a-InGaZnO4 at a low density of 5.53 g/cm³, O atom (neighbours Ga at 1.85 Å (which has 4 O), Zn at 1.89 Å (4 O), In at 2.10 Å (5 O)), quenched structure 3, no defects; HSE06 ΔSCF on r2SCAN geometries (remark: not checked against measurements; a learned potential made the glass); O 1s binding energy relative to the average for oxygen in the defect-free film -0.20 eV